mixed 1:1:1 As:Br:H monolayer on Ge(111) (full coverage, ε = +0.5%) / VASP (PBE) (remark: counted from the hydrogen-terminated face) / change in surface stress: 0.962 N/m
NbN on 1.4 nm HfO2 and 0.8 nm SiO2, oxygen plane with 3 N, contact plane with 4 Hf, second plane with 4 C / our DFT code (r2SCAN) / threshold voltage: -0.712 V / effective work function: 3.49 eV
GaAs–AlAs alloy (25% AlAs) with beryllium and tellurium doping levels of 10^18.6 and 10^17.4 cm⁻³, respectively, grown at 400 °C (anion share 1, hydrogen pressure 10^−1 bar) and post-annealed at 400 °C / our DFT code (r2SCAN) (remark: in holes, at the solubility limit) / log10 of the doping limit in cm⁻³: 18.55
tetragonal SrBeS$_2$ (space group #122) / r2SCAN meta-GGA / formation energy per atom: -1.68 eV atom⁻¹
monoclinic CaLaTa$_2$N$_4$ (space group #10) / DFT (PBE) / density: 9.58 g/cc / decomposition energy ΔE$_d$ (compound minus competing phases): 87 meV/atom / cohesive energy E$_c$: 6.63 eV atom⁻¹ / N(E$_F$): 0.34 per eV per atom
tetragonal CsSc$_4$Ru$_2$Te$_2$ (space group #123) / DFT (PBE) / magnetic moment: 0.00 Bohr magnetons per atom
Si: silicon with 1 C, 2 O and 2 H added, structure 7d32e2 / our DFT code (PBEsol) / energy relative to the initial configuration: -0.35 eV
tetragonal AcPtP (space group #109) / r2SCAN meta-GGA / magnetic moment: 0.00 Bohr magnetons per atom
tetragonal PbMnO$_3$ (lead manganite) (space group #99) / r2SCAN+U / maximum local magnetic moment: 2.56 μ_B / saturation magnetization: 0.58 T / abs((N_↑ − N_↓)/(N_↑ + N_↓)) at E$_F$: 77 % / magnetic energy difference ΔE = E$_{other}$ − E$_{FM}$ (lowest-energy other order): 11 meV per magnetic atom
orthorhombic YThAu$_2$ (space group #38) / r2SCAN meta-GGA / magnetic moment: 0.00 Bohr magnetons per atom
rhombohedral SrPtF$_6$ (space group #148) / r2SCAN meta-GGA / magnetic moment: 0.00 Bohr magnetons per atom
orthorhombic ThCoC$_2$ (space group #38), (111) surface / RPBE / ΔE_N (RPBE): -1.80 eV